Calculated properties

Q: What does GGA-PBEsol give for rhombohedral ordered YTe₀.₅Se₀.₅ [R-3m]?
A: The electronic density of states near the Fermi level (within about 0.2 eV) is 0.433 states/eV per atom.